DFT results

Calculations on Cr<sub>6</sub>PdPtN<sub>2</sub> (Fm-3m) (+6.75% shear strain between [001] and [110]) with optB88-vdW yield a density of states within about 0.2 eV of the Fermi level of 1.411 states/eV per atom and a largest spin moment on one atom of 0.007 μB.
Calculations on SnWS<sub>4</sub> (Cm) with optB88-vdW yield a density of states within about 0.2 eV of the Fermi level of 0.363 states/eV per atom.